Computed values

When Zr on Si's site next to interstitial Li in alpha-quartz SiO2 (space group P3221) (charge 0, spin 1/2, about C2 symmetry) is calculated with DD-PBE0 on HSE06 geometries, the spin population summed over all Li atoms is 0.01 electrons, the spin population summed over all O atoms is 0.26 electrons, the spin population summed over all Si atoms is 0.01 electrons and the spin population summed over all Zr atoms is 0.72 electrons.